| Formula | measured | Theory | Calculated electronic band gap [eV] |
|---|---|---|---|
| 2H-SnS$_2$ | band gap 2.2 eV (298 K, direct) | GW (G₀W₀@r2SCAN) | 2.5 |